| compound | theory | remark | fragmentation energy at 0 K [eV] |
|---|---|---|---|
| the gas-phase dissociation RuH(CO)3⁻ → Ru(CO)3⁻ + H | ωB97M-V//ωB97X-D3(BJ) | not checked against measurements; unsure, as CCSD(T) disagrees | 3.14 |
| unimolecular decomposition P(CF₃)₂⁻ → CF₃ + P(CF₃)⁻ in vacuum | ωB97M-V//ωB97X-D3(BJ) | not checked against measurements | 3.84 |
| the gas-phase dissociation HfCpBr3⁺ → HfBr3⁺ + Cp | ωB97M-V//ωB97X-D3(BJ) | not checked against measurements | 2.97 |
| bond cleavage in gaseous ZrFCl⁻ yielding ZrF⁻ and a neutral Cl atom | ωB97M-V//ωB97X-D3(BJ) | not checked against measurements; a ground state's spin is unsure | 5.68 |